First-principles data

CaBi2Se4 (space group R-3m) / strained cells' levels (r2SCAN, without spin-orbit coupling) / deformation potential constant for holes 4.5 eV
SnP2S6 (space group R3) / strained cells' levels (r2SCAN, without spin-orbit coupling) / deformation potential constant for holes 1.1 eV
tetragonal AlCuHg₂S₄ (space group I-4) / strained cells' levels (r2SCAN, without spin-orbit coupling) / deformation potential constant for holes 1.1 eV
monoclinic Al₂O₇Si₂ (space group C2/c) / strained cells' levels (r2SCAN, without spin-orbit coupling) / deformation potential constant for holes 2.2 eV
trigonal BiSiTe₃ (space group P-31m) / strained cells' levels (r2SCAN, without spin-orbit coupling) / deformation potential constant for holes 3.7 eV
cubic antiperovskite BiCa₃N / strained cells' levels (r2SCAN, without spin-orbit coupling) / deformation potential constant for holes 2.3 eV
sulvanite copper niobium selenide / strained cells' levels (r2SCAN, without spin-orbit coupling) / deformation potential constant for holes 0.9 eV
monoclinic SeTe₂Zn₃ (space group Cc) / strained cells' levels (r2SCAN, without spin-orbit coupling) / deformation potential constant for holes 2.1 eV
BeSnSb2 (space group I-42d), temperature: 900, bands: hse06, carriers: holes, doping: 19 / strained cells' levels (r2SCAN, without spin-orbit coupling) / deformation potential constant for holes 2.3 eV
monoclinic PS₂ (space group P2₁) / strained cells' levels (r2SCAN, without spin-orbit coupling) / deformation potential constant for holes 1.0 eV
rhombohedral Bi₃InSe₆ (space group R3m) / strained cells' levels (r2SCAN, without spin-orbit coupling) / deformation potential constant for holes 4.3 eV
monoclinic Cu₂In₂S₆Si (space group C2), temperature: 600, bands: hse06, carriers: holes, doping: 19 / strained cells' levels (r2SCAN, without spin-orbit coupling) / deformation potential constant for holes 1.0 eV
Bi2Te3 (space group R-3m) / strained cells' levels (r2SCAN, without spin-orbit coupling) / deformation potential constant for holes 5.0 eV
orthorhombic Ag₂O₂Pd (space group Immm) / strained cells' levels (r2SCAN, without spin-orbit coupling) / deformation potential constant for holes 2.4 eV
rhombohedral Ag₃P₂Rb₃ (space group R-3m) / strained cells' levels (r2SCAN, without spin-orbit coupling) / deformation potential constant for holes 1.4 eV
tetragonal Al₂Se₄Te (space group I4/m) / strained cells' levels (r2SCAN, without spin-orbit coupling) / deformation potential constant for holes 1.2 eV